At the LDA level, CSe2 [P42/mnm, #136] (pressurized to 3 GPa) shows a computed band-gap energy of 1.08 eV.

At the rev-vdW-DF2 level, SnHfS4 [C2/m, #12] shows a formation energy from the elements of -1.06 eV/atom.